Calculated properties

Calculations on the (110) facet of Sc<sub>2</sub>CoGa (Fm-3m) (4.5-Å-thick slab) with SOGGA (remark: not the ground state) yield a WF of 3.26 eV.